Formula & Space group & System & Functional & Remark & Result \\
\hline
rhombohedral perovskite AlLaO$_{3}$ & - & interstitial hydrogen next to magnesium replacing aluminum, global-minimum configuration found for each charge state & DD-r2SCAN & not checked against measurements & (0/+1) CTL above the VBM 0.59 eV \\
reaction Mo(C6H6)2(g) + Si2H6(g) → MoSi2(s) + C6H6(g) + 3 C2H2(g) + 3 H2(g) & - & - & ωB97M(2) with measured sublimation enthalpies and rev-vdW-DF2's formation energy of the solid & the same calculation in ωB97M-V missed its lab check & heat of reaction at 298 K (ΔH) 3.16 eV \\
wurtzite GaN & P6$_{3}$mc & phosphorus replacing nitrogen next to phosphorus replacing nitrogen, charge +1, spin 1/2, about Cs symmetry, nucleus: Ga with 3 N at 1.92 to 1.93 Å and 1 P at 2.24 Å, 2.24 Å from the atom with the most spin, mean of 2 alike & PBEsol on HSE06 geometries & this charge is never the stable one; the isotropic part lacks core polarization & A$_{iso}$(⁶⁹Ga) -19.4 MHz; axial hyperfine coupling constant b of ⁶⁹Ga (with A∥ = a + 2b) -1.01 MHz \\
cyclo[CH(SiCl)CHCHCHCH]* dissociating to (Cp)* + SiCl* on the scandium/silicon-terminated ScSi(010) surface (axes c < a < b) & - & - & rev-vdW-DF2 & not checked against measurements; a bond is so stretched that an adsorbate may be little more than its pieces & surface reaction energy ΔE, each adsorbate in its own cell -2.11 eV \\